{"compound": "Al₅Fe₆Ge", "space_group": "#10", "method": "r2SCAN+DMFT at 600 K with a fixed double counting, paramagnetic", "PM-state E_gap (DMFT) [eV]": 0.0, "largest instantaneous local magnetic moment along one axis from DMFT [μB]": 1.97, "long-lived local magnetic moment (DMFT) [μB]": 1.23}
{"compound": "Sn₆Mn₆Tm", "space_group": "#191", "method": "PBEsol+DMFT at 600 K with a fixed double counting, paramagnetic", "remark": "4f levels left out; 4f moments left out", "PM-state E_gap (DMFT) [eV]": 0.0, "largest instantaneous local magnetic moment along one axis from DMFT [μB]": 3.33, "largest long-lived local moment of the paramagnet along a single axis from dynamical mean-field theory [μB]": 3.05}
{"compound": "V5Te8", "space_group": "C2/m", "method": "r2SCAN+DMFT at 600 K with a fixed double counting, paramagnetic", "PM-state E_gap (DMFT) [eV]": 0.0, "largest instantaneous local magnetic moment along one axis from DMFT [μB]": 2.70, "largest long-lived local moment of the paramagnet along a single axis from dynamical mean-field theory [μB]": 2.36}
{"compound": "GaMnB", "space_group": "#65", "method": "PBEsol+DMFT at 600 K with a fixed double counting, paramagnetic", "PM-state E_gap (DMFT) [eV]": 0.0, "mass renormalisation factor within DMFT": 2.18, "Sommerfeld coefficient γ per formula unit from DMFT [mJ/(mol K²)]": 12.7, "largest instantaneous local magnetic moment along one axis from DMFT [μB]": 2.12, "largest long-lived local moment of the paramagnet along a single axis from dynamical mean-field theory [μB]": 0.93}